First-principles data

Q: What does optB88-vdW give for orthorhombic CrCu3Te2Se2 (space group No. 35) (remark: doubtful: it includes the strain energy of another functional's geometry)?
A: The formation energy from the elements is -0.18 eV/atom.

Task: estimate the LDA result for rhombohedral MoF3 (molybdenum trifluoride) (space group No. 167) (remark: not the ground state; doubtful: it relaxed to a cell whose proportions differ from the given one's by over 8%).
Answer: formation energy from the elements -2.30 eV/atom

Task: estimate the LDA result for monoclinic Zn3SeTe2 (space group No. 9) (remark: doubtful: it includes the strain energy of another functional's geometry).
Answer: formation energy from the elements -0.47 eV/atom

Q: What does r2SCAN give for YRh3P (space group I4mm)?
A: The formation energy from the elements is -1.00 eV/atom.